Calculated properties

HSE06 (partly with r²SCAN force constants) + T-matrix and Boltzmann transport gives a Sn-on-Ga substitution in beta-Ga2O3 (octahedral Ga site, +1 charge state, phonon-carrier scattering neglected, defect concentration 1×10²⁰ cm⁻³, 300 K, RTA) (remark: the same calculation in r2SCAN missed its lab check on dopants that give free carriers; the defect's scattering is probably a little low) a frequency at which the cumulative κL reaches 50% of its total of 2.2 THz and a Λph at 50% cumulative κph of 74 nm.
transition-state theory on HSE06-D3(BJ)//r²SCAN+rVV10 gives the reaction C3H9OSi* + H* → C3H10OSi at a full inhibitor layer of hexamethyldisilazane (bound by SiMe3(NHSiMe3) + H* → SiC3H9* + SiC3H11N; 2.5 per nm²) on amorphous HfO2 with 6.7×10¹⁴ OH/cm² (1.19 nm² of surface per supercell) (remark: r2SCAN+rVV10 missed its lab check on layers' densities and losses; one patch of a glass that a learned potential made) a common logarithm of the net per-site reaction rate in s⁻¹ at 150 °C, competition from other reactions ignored of -8.2, a common logarithm of the net per-site reaction rate in s⁻¹ at 250 °C, competition from other reactions ignored of -3.2, a common logarithm of the net per-site reaction rate in s⁻¹ at 350 °C, competition from other reactions ignored of 0.2 and a common logarithm of the net per-site reaction rate in s⁻¹ at 450 °C, competition from other reactions ignored of 2.6.